Computed values

## Ca5ZnO6 (space group C2/m), neutral Ca-site vacancy, calcium chemical potential at its upper limit
r2SCAN+rVV10 results
defect formation energy: 8.65 eV

## Ag2In2SeS3 (space group C2), neutral In-site vacancy, indium chemical potential at its upper limit
r2SCAN results
defect formation energy: 4.36 eV

## Zn2SiO5 (space group Imm2), neutral Si-site vacancy, silicon chemical potential at its upper limit
r2SCAN results
defect formation energy: 13.14 eV

## Ba3MgRu2O9 (space group P63/mmc), neutral O vacancy, O-rich
r2SCAN results
defect formation energy: 3.61 eV

## Ag2InGaSe4 (space group I-4), neutral Ag-site vacancy, silver chemical potential at its upper limit
r2SCAN results
defect formation energy: 0.70 eV

## Mg2RhSi2 (space group C2/m), neutral Mg-site vacancy, magnesium chemical potential at its upper limit
r2SCAN results
defect formation energy: 1.81 eV

## Cu2BeSiTe4 (space group I-42m), neutral Cu-site vacancy, copper chemical potential at its upper limit
r2SCAN+rVV10 results
defect formation energy: -0.06 eV

## La4Ti3O12 (space group R-3), neutral O vacancy, O-rich
HSE06 results
defect formation energy: 5.83 eV

## CdIn2Se4 (space group I-42m), neutral Se-site vacancy, selenium chemical potential at its upper limit
r2SCAN+rVV10 results
defect formation energy: 2.37 eV

## Ca3Mg7Pt4 (space group C2/m), neutral Mg vacancy, Mg-rich
r2SCAN results
defect formation energy: 1.16 eV

## CeFeCo (space group Imma), neutral Co-site vacancy, cobalt chemical potential at its upper limit
r2SCAN results
defect formation energy: 1.57 eV

## SrPd2Zn2 (space group I4/mmm), neutral Zn-site vacancy, zinc chemical potential at its upper limit
r2SCAN results
defect formation energy: 1.21 eV